Calculated properties

orthorhombic TaYN2O (Ima2) by PBEsol → wavenumber of the lowest-lying optical phonon at the Brillouin zone centre (negative if imaginary) 79.26 cm-1, direction-averaged optical dielectric constant 10.32, mean long-wavelength refractive index 3.212
tetragonal AgNaBeSiSe4 (I-4), -2.4% strain applied along the [110] axis by PBEsol → wavenumber of the lowest-lying optical phonon at the Brillouin zone centre (negative if imaginary) 34.37 cm-1, direction-averaged optical dielectric constant 6.918, mean long-wavelength refractive index 2.630
triclinic AsCl2Br (P1) by r2SCAN+D3(BJ) → wavenumber of the lowest-lying optical phonon at the Brillouin zone centre (negative if imaginary) 45.29 cm-1
tetragonal Al2Cu2Pd2TiHf (P-4m2) by PBEsol → wavenumber of the lowest-lying optical phonon at the Brillouin zone centre (negative if imaginary) 47.04 cm-1, phonon contribution to the basal-plane electrical resistivity at 300 K 44.19 uOhm cm, phonon contribution to the c-axis resistivity at 300 K 47.46 uOhm cm, electron-phonon mass enhancement parameter λ 0.445, electronic mean free path ℓ at 300 K 4.217 nm
tetragonal beryllium mercury sulfide (BeHg4S5) (I-4) by r2SCAN → wavenumber of the lowest-lying optical phonon at the Brillouin zone centre (negative if imaginary) 27.92 cm-1
monoclinic In3GaP3Bi (Cm) by r2SCAN → wavenumber of the lowest-lying optical phonon at the Brillouin zone centre (negative if imaginary) 24.97 cm-1
orthorhombic calcium magnesium rhodium oxide (CaMgRh2O2) (Fmmm) by PBEsol → wavenumber of the lowest-lying optical phonon at the Brillouin zone centre (negative if imaginary) -175.5 cm-1
rhombohedral zinc indium lead chloride (ZnIn2PbCl6) (R3) by PBEsol → wavenumber of the lowest-lying optical phonon at the Brillouin zone centre (negative if imaginary) 35.52 cm-1, direction-averaged optical dielectric constant 4.679, mean long-wavelength refractive index 2.163
orthorhombic H5NCl2 (Imm2) by HSE06+D3 → wavenumber of the lowest-lying optical phonon at the Brillouin zone centre (negative if imaginary) 92.41 cm-1
monoclinic strontium molybdenum oxide (SrMoO4) (C2/c) by r2SCAN → wavenumber of the lowest-lying optical phonon at the Brillouin zone centre (negative if imaginary) 72.06 cm-1, direction-averaged optical dielectric constant 3.543, mean long-wavelength refractive index 1.882 [experiment: SrMoO4 (I41/a): refractive index = 1.91 (at 589 nm)]
orthorhombic Mg-Cd-In-Bi compound MgCdInBi (Pmmm), uniaxial ε_[001] = -2.4%, ε_⊥ = 0 by MACE-MPA-0 (machine-learned potential) (remark: doubtful: it relaxed to a cell whose proportions differ from the given one's by over 8%) → wavenumber of the lowest-lying optical phonon at the Brillouin zone centre (negative if imaginary) 32.50 cm-1
trigonal indium gallium aluminum phosphide (InGaAl4P6) (P3m1), biaxial ε_∥ = -2%, (0001) plane by PBEsol → wavenumber of the lowest-lying optical phonon at the Brillouin zone centre (negative if imaginary) 43.57 cm-1, direction-averaged optical dielectric constant 9.022, mean long-wavelength refractive index 3.004, birefringence n_∥ − n_⊥ relative to the optic axis 0.055
NbTe2Br2 (P-1), on the lattice of NbSe2Br2 by HSE06+D3(BJ) → wavenumber of the lowest-lying optical phonon at the Brillouin zone centre (negative if imaginary) 73.46 cm-1
rhombohedral scandium cadmium aluminum oxide (ScCdAlO4) (R3m) by r2SCAN → wavenumber of the lowest-lying optical phonon at the Brillouin zone centre (negative if imaginary) 82.65 cm-1
Ru2Ga3 (I4/mmm), +0.75% uniaxial strain along [100] by MACE-MPA-0 (machine-learned potential) → wavenumber of the lowest-lying optical phonon at the Brillouin zone centre (negative if imaginary) 95.28 cm-1
orthorhombic Ag-Cu-Ga compound AgCuGa2 (Pmm2) by PET-OMAD-S (machine-learned potential) → wavenumber of the lowest-lying optical phonon at the Brillouin zone centre (negative if imaginary) 31.87 cm-1